{"formula": "MoTaTi₂C₄", "sg": "P2/m", "xc": "PBEsol", "density [g/cm³]": 8.56, "energy above competing phases [meV/atom]": 62, "states at Fermi level [per eV per atom]": 0.35}
{"formula": "Ga₂ZnGeN₄", "sg": "P-42m", "xc": "r2SCAN", "density [g/cm³]": 6.12, "energy above competing phases [meV/atom]": 30, "cohesive energy [eV/atom]": 4.24}
{"formula": "LiB", "sg": "Fd-3m", "xc": "r2SCAN", "density [g/cm³]": 2.10, "energy above competing phases [meV/atom]": 416, "cohesive energy [eV/atom]": 3.71}
{"formula": "FeB₂", "sg": "P6/mmm", "xc": "r2SCAN", "density [g/cm³]": 5.74, "cohesive energy [eV/atom]": 5.61}
{"formula": "Pb₃La₅Ge", "sg": "P6₃/mcm", "xc": "r2SCAN", "density [g/cm³]": 7.83, "energy above competing phases [meV/atom]": 25, "cohesive energy [eV/atom]": 4.40, "states at Fermi level [per eV per atom]": 0.64}
{"formula": "BaTeF6", "sg": "R-3", "xc": "r²SCAN+rVV10", "density [g/cm³]": 5.32, "energy above competing phases [meV/atom]": 89, "cohesive energy [eV/atom]": 4.24}
{"formula": "ZrSc₂S₅", "sg": "C2/m", "xc": "r2SCAN", "density [g/cm³]": 3.13, "energy above competing phases [meV/atom]": 21}
{"formula": "ScTc2", "sg": "P63/mmc", "xc": "r2SCAN", "density [g/cm³]": 7.94, "energy above competing phases [meV/atom]": 11, "states at Fermi level [per eV per atom]": 0.90}
{"formula": "ZrLu₂N₃", "sg": "I4/mmm", "xc": "r2SCAN", "density [g/cm³]": 10.49, "energy above competing phases [meV/atom]": 7, "cohesive energy [eV/atom]": 6.83, "states at Fermi level [per eV per atom]": 0.17}
{"formula": "Ta₃BiS₆", "sg": "P6₃/mcm", "xc": "r2SCAN", "density [g/cm³]": 7.53, "cohesive energy [eV/atom]": 5.40, "states at Fermi level [per eV per atom]": 0.17}
{"formula": "WTaTi₂C₄", "sg": "R-3m", "xc": "r2SCAN", "density [g/cm³]": 10.14, "energy above competing phases [meV/atom]": 67, "cohesive energy [eV/atom]": 7.66, "states at Fermi level [per eV per atom]": 0.33}
{"formula": "rhombohedral GeSe", "sg": "R3m", "observed": "GeSe (Pnma): cohesive energy 642 kJ/mol (heats of formation); GeSe (orthorhombic, Pnma): density 5.529 g/cm³", "xc": "r²SCAN+rVV10", "density [g/cm³]": 5.49, "cohesive energy [eV/atom]": 3.57}
{"formula": "Ca₃P₂O₈", "sg": "R-3m", "observed": "density 3.469 g/cm³ (γ (tuite structure), synthetic, X-ray density); Ca3P2O8 (phase not stated): cohesive energy 7278 kJ/mol (298 K, enthalpy of atomisation at 298.15 K)", "xc": "r2SCAN", "density [g/cm³]": 3.48, "energy above competing phases [meV/atom]": 15, "cohesive energy [eV/atom]": 5.87}
{"formula": "NiBe4Zn", "sg": "F-43m", "xc": "r2SCAN", "density [g/cm³]": 5.00, "energy above competing phases [meV/atom]": -4, "cohesive energy [eV/atom]": 3.78, "states at Fermi level [per eV per atom]": 0.17}
{"formula": "Zn₂NiBa₁₆Si₂₉", "sg": "Pmm2", "xc": "PBEsol", "density [g/cm³]": 4.56, "energy above competing phases [meV/atom]": 25, "states at Fermi level [per eV per atom]": 0.49}
{"formula": "half-Heusler BiNiSc", "xc": "r2SCAN", "density [g/cm³]": 8.67, "energy above competing phases [meV/atom]": -136, "cohesive energy [eV/atom]": 4.36}
{"formula": "GaMg₁₂P₃N₄", "sg": "P4/mmm", "xc": "r2SCAN", "density [g/cm³]": 2.90, "energy above competing phases [meV/atom]": 57, "cohesive energy [eV/atom]": 3.38, "states at Fermi level [per eV per atom]": 0.23}
{"formula": "MoLaO₄", "sg": "C2/c", "xc": "r²SCAN+U", "density [g/cm³]": 6.01, "energy above competing phases [meV/atom]": 10}
{"formula": "Zr₂N", "sg": "P4₂/mnm", "xc": "r2SCAN", "density [g/cm³]": 6.74, "energy above competing phases [meV/atom]": -35, "cohesive energy [eV/atom]": 6.76, "states at Fermi level [per eV per atom]": 0.44}
{"formula": "Cr₂VSiB₅", "sg": "Pmm2", "case": "no spin", "xc": "r2SCAN", "density [g/cm³]": 5.01, "cohesive energy [eV/atom]": 5.56, "states at Fermi level [per eV per atom]": 0.459}
{"formula": "Be₂SiO₄", "sg": "R-3", "observed": "density 2.98 g/cm³ (phenakite, measured specific gravity)", "xc": "r2SCAN", "density [g/cm³]": 2.96, "energy above competing phases [meV/atom]": -17, "cohesive energy [eV/atom]": 6.36}
{"formula": "V₂Ti₂BeMgO₈", "sg": "P2₁", "xc": "r²SCAN+U", "density [g/cm³]": 4.10, "energy above competing phases [meV/atom]": 49}
{"formula": "SiO2", "sg": "I-4", "observed": "SiO2 (phase not stated): density 2.65 g/cm³ (crystalline)", "xc": "r2SCAN", "density [g/cm³]": 2.37, "energy above competing phases [meV/atom]": 26}
{"formula": "Nb₂O₅", "sg": "C2", "observed": "Nb2O5 (phase not stated): density 4.6 g/cm³ (given as specific gravity), cohesive energy 6.85 eV per atom (atomization enthalpy at 298 K, from measured heats, thermochemical cycle)", "xc": "r2SCAN", "density [g/cm³]": 5.55, "energy above competing phases [meV/atom]": 354, "cohesive energy [eV/atom]": 6.40}